Computed values

atomic nitrogen on chlorine-terminated silicon (111) with one chlorine per top-layer silicon atom, 0.87 adsorbates per nm² | r2SCAN+rVV10 (remark: a bond of the surface opens; some Bader basins are ill defined) | sum of the net atomic Bader charges over the adsorbate: -2.40 e
Ge–O bond-breaking reaction between the F⁻ ion and Ge(OH)₃-OH under aqueous conditions, explicit solvation by 3 further H2O, 1 mol dm⁻³ etchant, by an associative mechanism | r2SCAN-D4/SMD//B3LYP-D4 (remark: this method missed its lab check; in ωB97M-V/SMD it lies below a neighboring minimum, so is no barrier from that side) | TS2 free energy vs. free reactants (2 H transfers, 25 °C): 42.9 kJ/mol
adsorbed MoO₂Cl₂ on amorphous HfO₂ at an OH coverage of 6.7 groups per nm², undissociated, 0.84 molecules/nm² | r2SCAN+rVV10 (remark: one small patch, and a learned potential made the glass) | deformation energy of the surface: 1.77 eV | adsorbate strain energy (distortion/interaction analysis): 1.62 eV | interaction energy of the deformed adsorbate and surface: -5.32 eV | Ec^nl contribution to E_ads: -0.47 eV | change in vibrational zero-point energy (ZPE) due to adsorption: 0.04 eV | top harmonic vibrational wavenumber of the adsorbate: 969 cm⁻¹
Cu₂O(100) with 5.6 bridging OH per 100 Å² (model for the native oxide on copper), reaction O-H* + MoO2Br2 → O-MoO2Br* + HBr, surface cell area 1.43 nm² | r2SCAN+rVV10 (remark: this method missed its lab check on barriers; an electron probably moves on adsorption; the path was followed in a higher electronic state) | Ea from the adsorbed state: 0.85 eV
N on O's site in amorphous Ga-Zn oxide (Ga:Zn = 1:2), at an O site originally bonded to Ga at 1.92 Å, Zn at 1.96 Å, Zn at 1.99 Å, Zn at 2.09 Å | DD-PBE0 (remark: a learned potential made the glass; not checked against measurements, and a related check on crystals missed; a single hole may be bound too weakly; one site in one model) | (+/0) level's depth below the conduction band minimum: 1.69 eV | (0/-) level's depth below the conduction band minimum: 2.14 eV | (+/0) level relative to the valence band maximum: 2.09 eV | (0/-) level relative to the valence band maximum: 1.64 eV
Ni-for-Al substitution at the Σ7 [1̄11] (321) symmetrical tilt GB of NiAl (CsCl prototype), 3.26 at/nm² of solute | PBEsol + Landauer transport (remark: the same calculation in r2SCAN missed its lab check on pure metals' clean boundaries; may not be converged) | impurity-induced excess boundary resistance (resistance × area): 0.059 fΩ m² | RA product: 0.768 fΩ m² | ⟨R⟩, average electron reflection probability: 44.6 % | Landauer–Büttiker conductance per unit area: 0.5812 ×10¹⁵ S/m²
cubic BAs in F4̄3m, O substituting for As (O_As), q = -1, 2S = 2, with off-center relaxation of O | DFT (r2SCAN) | O self-force constant along the softest principal axis: 5.3 eV/Å² | intermediate principal on-site spring constant k_mid of oxygen: 10.9 eV/Å² | on-site spring constant k_max of oxygen in the direction of greatest stiffness: 38.3 eV/Å²
3R-InSe, Sb substituting for Se (Sb_Se), 3a site, CN = 3 (In), d_avg = 2.65 Å | r2SCAN+rVV10 with HSE06 band edges (remark: this method missed its lab check) | most positive thermodynamically stable charge state: 0.00 e | q_min (lowest stable charge state): -1 e
CH₃C(CH₂)CH₂ on Al-terminated θ-CuAl₂(001) | RPBE//rev-vdW-DF2 (remark: the same calculation in rev-vdW-DF2 missed its lab check) | formation energy w.r.t. CH₄(g) + H₂(g): 3.79 eV
the reaction SiCl2SiCl3* → SiCl3* + SiCl2* on Si-terminated Mo3Si(110) | optB88-vdW//rev-vdW-DF2 (remark: the same calculation in rev-vdW-DF2 missed its lab check) | Ea from the adsorbed reactant: 0.43 eV
monoclinic indium gallium zinc oxide (InGaZnO₄) in P2/m, Mn substituting for Ga (Mn_Ga), cation-ordered structure, total magnetic moment 4 μB for q = 0 and 5 μB for q = -1 | HISS (remark: such barriers missed their lab check, and real ones can be far lower) | electron capture barrier Eb (classical, CCD, initial charge state q = 0): 0.08 eV | Marcus barrier for conduction-band electron capture by the 0 charge state: 0.08 eV | ΔEb for hole capture, q = -1 (classical, from potential energy curves along the configuration coordinate): 0.49 eV | Marcus-theory energy barrier to hole capture, initial charge -1: 0.37 eV
Al(CH₃)₃F on Rh(111) | RPBE//rev-vdW-DF2 (remark: the same calculation in rev-vdW-DF2 missed its lab check; a bond is so stretched that an adsorbate may be little more than its pieces; a pose with a barely broken bond is lower; some starts fell apart, so it may be short-lived) | E_f (vs. Al(s), CH₄(g), HF(g), H₂(g)): 1.10 eV
α-cristobalite SiO2(101) with 4.9 single silanols per nm², ordered monolayer of the silanetriol C12H12O3Si (O-H* + R-Si(OH)3 → O-Si(OH)2R* + H2O, R = biphenyl-4-yl) | rev-vdW-DF2 (remark: not checked against measurements; the silanes aren't cross-linked; a small difference, which magnifies errors; at one density or more, includes a rearrangement of the surface) | reaction energy ΔEr per molecule inserted into the monolayer (from 2.45 to 4.90 molecules/nm², negative if downhill): -0.7 eV
amorphous Al2O3 with 7.2 OH per nm², N atom (bonded to 2 C and Si, and to Al of the surface) of intact adsorbed trimethyl(pyrrolidino)silane, coverage 0.90 per nm² | r2SCAN ΔSCF on r2SCAN+rVV10 geometries (remark: its lab check passed, but had no case like this; one small patch, and a learned potential made the glass; the surface is metastable, as it has a lower form; a bond of the surface opens) | N 1s BE (vs. E_vac of the adsorbate-free surface, one-point calibration to experiment): 404.71 eV
clean molybdenum (110) surface, inhibitor layer of bis(dimethylamino)dimethylsilane (bound by SiMe2(NMe2)2 → SiC6H17N2* + ½ H2), surface cell area 1.54 nm² | RPBE//r2SCAN+rVV10 (remark: r2SCAN+rVV10 missed its lab check on layers' densities and losses; its electronic state is in doubt; the full layer is bonded otherwise than a lone molecule) | differential adsorption reaction energy per molecule, 2 → 2.6 molecules/nm² (negative = exothermic): 3.35 eV
tetragonal (P42/nmc) Hf0.5Zr0.5O2 with Gd on 6.25% of the cation sites and compensating vacancies on 1.56% of the O sites, clamped to the polar phase's (001) plane at 0% biaxial strain, in its own lowest orientation, one quasi-random Hf15Zr15Gd2O63 cell | DFT (r2SCAN) (remark: not checked against measurements; the tetragonal cell is distorted, and is tetragonal only on average) | orientationally averaged ε∞: 4.80
(110) face of rutile TiO₂ without adsorbates, etch step *Ti + *OH + HCl(g) → *Ti-Cl + H2O(g) (HCl turning OH into H2O; once the site has reacted with 1 HCl), 1.15 nm² supercell | RPBE//r2SCAN+rVV10 (remark: not checked against measurements; a better way to the gas may need less; no saddle was found; sensitive to the slab's thickness) | effective barrier including desorption, defined as the largest rise from any state to a later state: 0.83 eV
Ru substituting for one Si atom at a depth of 4.2 Å in Si-terminated TaSi₂(101̄2) | BEEF-vdW on rescaled rev-vdW-DF2 geometries (remark: the same calculation in rev-vdW-DF2 missed its lab check on pure metals) | substitution energy of Ru for Si relative to bulk Ru and bulk Si: 1.63 eV
amorphous In-Ga-Zn-O (In:Ga:Zn = 3:1:2), In atom (bonded to 6 O at 2.07 to 2.36 Å), undefected host, quenched structure no. 4 | LAK on r2SCAN geometries (remark: such values missed their lab check, which had only other elements; a learned potential made the glass) | ¹¹⁵In NMR quadrupolar coupling parameter C_Q: -211 MHz
wurtzite-structured AlN(0001) thin film with zirconium (0001) top and bottom electrodes shorted together, 8 cation planes thick, hcp Zr strained to fit the film, single domain | r2SCAN+rVV10 (remark: this method missed its lab check; an electrode reconstructed; an interface reacted; includes any change in the interface's bonding) | change in electron barrier height on polarisation reversal (pointing away from the electrode minus towards it): -0.52 eV | ΔφBn on switching P from pointing toward the electrode to pointing away from it, scaled to the thick-film limit: -0.51 eV | screening length λ_eff: -0.017 angstrom
the gas-phase protolysis MoF6 + HI → MoF5I + HF | transition-state theory with Eckart tunneling on ωB97M-V//ωB97X-D3(BJ) (remark: this method missed its lab check on rates) | log10 of the high-pressure-limit rate constant (cm³ molecule⁻¹ s⁻¹) at 100 °C: -28.2 | log10 of the high-pressure-limit rate constant (cm³ molecule⁻¹ s⁻¹) at 200 °C: -25.0 | log10 of the high-pressure-limit rate constant (cm³ molecule⁻¹ s⁻¹) at 300 °C: -22.8 | log10 of the high-pressure-limit rate constant (cm³ molecule⁻¹ s⁻¹) at 400 °C: -21.2
amorphous Ga2O3, O atom (bonded to 3 Ga; 3.56 Å from the defect) at an O vacancy holding two H (charge +2; as one H on metal and a hydroxyl; the missing O was bonded to 3 Ga; nearest metals Ga at 1.8 Å, Ga at 1.9 Å, Ga at 2.4 Å, Ga at 3.1 Å and Ga at 3.5 Å) | DFT (r2SCAN) (remark: such values missed their lab check; a learned potential made the glass) | electric quadrupole coupling constant C_Q of the O-17 nucleus: 5.73 MHz | quadrupole asymmetry parameter η: 0.36
alpha-As₂Te₃ in C2/m, Sb substituting for Te (Sb_Te), Wyckoff position 4i, 3-fold coordinated by As, average bond length 2.82 Å | r2SCAN+rVV10 | antimony Bader net charge at a total defect charge of +1: 0.35 e | antimony Bader net charge at a total defect charge of -1: 0.21 e
zinc–krypton neutral-atom pair in isolation, lowest-lying state found, central collision (b = 0), energy in the centre-of-mass frame | scalar-relativistic CCSD(T) (remark: not checked against measurements) | r_min(E = 1000 eV): 0.596 angstrom | r_min(E = 3000 eV): 0.4141 angstrom
Hf substituting for In, with H added, near the a-HfO₂/a-In₂O₃ interface, within non-crystalline In₂O₃, 3.0 Å from interface no. 1 | hybrid DFT (HSE06) (remark: one site in one model; the glass itself may hold the carrier; includes a wider rearrangement of the stack; this method missed its lab check) | +4/+2 trap level above the valence band edge of amorphous In₂O₃: 1.19 eV
AlN(10-10), with one NH2 on each top Al and one H on each top N, after replacing 6.5 NH2 per nm² by Cl, reaction NH2(surface) + 1/2 Cl2(g) → Cl(surface) + 1/2 N2(g) + H2(g), 0.93 nm² supercell | rev-vdW-DF2//r2SCAN+rVV10 (remark: not checked against measurements) | mean energy of reaction for building up this coverage from zero: -0.78 eV
the aqueous oxidation of the Si-Si bond of Si(SiH3)2(OH)-SiH3 (a cluster model of silicon) by H2O2 with HF, 3 further explicit waters, etchant at 1 mol/L, its parts already together, one-step oxidation | LC-ωPBE-D3(BJ)/SMD//B3LYP-D4 (remark: this method missed its lab check; the change with temperature is unreliable) | log10 of the pseudo-first-order Eyring rate constant per bond in s⁻¹ at 80 °C and 1 mol/L preassociated etchant: -6.9
the gas-phase dissociative ionization e⁻ + Ru(PhEt)(C4H6) → Ru(C4H6)⁺ + PhEt + 2 e⁻, PhEt: ethylbenzene, ligand: butadiene | r2SCAN-D4//ωB97X-D3(BJ) (remark: not checked against measurements) | thermochemical threshold at 0 K: 9.48 eV
gas-phase dissociative electron attachment e⁻ + Zr(MeCp)2Me → Zr(MeCp)Me⁻ + MeCp | PBE0-D3(BJ)//ωB97X-D3(BJ) (remark: not checked against measurements; a ground state's spin is unsure) | thermochemical threshold at 0 K: 4.06 eV
ruthenium–iodine neutral-atom pair in isolation, lowest state found, referenced to the free atoms | scalar-relativistic CCSD(T) (remark: not checked against measurements) | pair interaction energy at an interatomic distance of 0.8 Å: 654.7 eV | pair interaction energy at an interatomic distance of 0.9 Å: 414.1 eV | pair interaction energy at an interatomic distance of 1 Å: 268.7 eV | pair interaction energy at an interatomic distance of 1.1 Å: 175.9 eV | pair interaction energy at an interatomic distance of 1.2 Å: 114.6 eV | pair interaction energy at an interatomic distance of 1.3 Å: 74.39 eV
Si–Si bond rupture in aqueous medium with OH⁻ as the etching species (silicon represented by the cluster SiH₂(OH)–SiH₂OH), 1 M etchant, 3 more waters treated explicitly, associative channel, distinct from the lowest-lying path found | LC-ωPBE-D3(BJ)/SMD//B3LYP-D4 (remark: this method missed its lab check) | largest free energy barrier at 25 °C measured from the reactants or any preceding minimum: 70.0 kJ/mol
the gas-phase reaction cyclo[C(CH3)CH2CH2CH2CH2CH] → cyclo[C(CH3)CHCH2CH2CHCH] + H2 | optB88-vdW//PBE0-D3(BJ) (remark: not checked against measurements) | reaction enthalpy at 298 K: 97.6 kJ/mol